When Al8NbMo3N16H8 in Pmm2 is calculated with r²SCAN, the volume is 10 Å³/atom.